DFT results

Crystal & Case & Method & Remark & Result \\
\hline
bare Au(111) & ordered monolayer of the phosphonic acid C11H25O3P (R-PO(OH)2 → RPO3H* + ½ H2, R = undecyl), 3.43 molecules per nm², 1 per cell & BEEF-vdW on rev-vdW-DF2 geometries & this kind of calculation missed its lab check; such changes were mostly too negative; without the herringbone reconstruction & work-function modification Δϕ due to the coating -0.52 eV \\
clean copper (100) surface & ordered monolayer of the phosphonic acid C6H6F9O3P (R-PO(OH)2 → RPO3H* + ½ H2, R = 1H,1H,2H,2H-perfluorohexyl), 3.16 molecules per square nanometre, with 1 in the computational cell & rev-vdW-DF2 & this kind of calculation missed its lab check; such changes were mostly too negative & work-function modification Δϕ due to the coating -0.38 eV \\
clean TiN(100) surface & ordered monolayer of the sulfonic acid C6H6O3S (R-SO3H → RSO3* + ½ H2, R = phenyl), 3.2 molecules per square nanometre, with 2 in the computational cell & rev-vdW-DF2 & this kind of calculation missed its lab check; such changes were mostly too negative & work-function modification Δϕ due to the coating 0.50 eV \\
adsorbate-free monoclinic ZrO$_{2}$(001) surface & ordered monolayer of the phosphonic acid C10H6F17O3P (R-PO(OH)2 → RPO3H* + H*, R = 1H,1H,2H,2H-perfluorodecyl, H* on a surface anion), 3.73 molecules per square nanometre, with 1 in the computational cell & BEEF-vdW on rev-vdW-DF2 geometries & this kind of calculation missed its lab check; such changes were mostly too negative; the surface may rebuild to a lower form & work function change upon coating (vacuum level shift, no band bending) 0.51 eV \\